First-principles data

TiPtSe4, two-dimensional crystal by vdW-DF3-opt1 → ionization energy 5.5 eV
Sr2AuN [R3m], (11-20) face, 3.8 Å thick by r²SCAN → ionization energy 2.7 eV
ScBr3, Te replacing Br in a sheet, sublattice concentration 1/24 by sX-LDA → ionization energy 7.0 eV
Rb2Se5 [C2/m], (0 1 0) face, 17.0 Å thick by HSE06 → ionization energy 4.7 eV
Gd2Te3 [Pnma], (1 0 0) face, 17.9 Å thick by HISS → ionization energy 5.5 eV
Hf3S5Te [P31m], two-dimensional crystal, 1L by mBEEF → ionization energy 6.4 eV
Cs2IrOCl5 [Cmcm], (001) surface, 17.3 Å film by LDA → ionization energy 6.0 eV
MgPb4S2Se3 [R3m], (11-20) surface, 4.2 Å film by HSE06 (remark: doubtful: the cells may differ in a second way, such as a distortion that only some of them made, so their differences needn't come from the stated change) → ionization energy 5.5 eV
SnTeS4, neutral Te vacancy in a sheet, 36-atom host supercell by rev-vdW-DF2 → ionization energy 6.3 eV
Mg2CdTe3 [Cc], (0 1 0) face, 20.5 Å thick by HSE06 → ionization energy 6.2 eV
Al5P2AsSb2 [R3m], (11-20) face, 6.1 Å thick by HSE06 → ionization energy 5.5 eV
BaSr5O6 [C2/m], (0 1 0) face, 16.5 Å thick by SG4 → ionization energy 2.9 eV
In4AlN3P2 [R3m], (11-20) face, 3.7 Å thick by BEEF-vdW → ionization energy 5.4 eV
AgF2 [Pbcn], (0 1 0) face, 5.3 Å thick by AM05 → ionization energy 7.4 eV
Ba2HfOS3 [Immm], (0 1 0) face, 12.4 Å thick by r2SCAN+D3(BJ) → ionization energy 4.3 eV
Ca2SnTe3 [P-3m1], (11-20) surface, 6.7 Å film by LDA → ionization energy 4.2 eV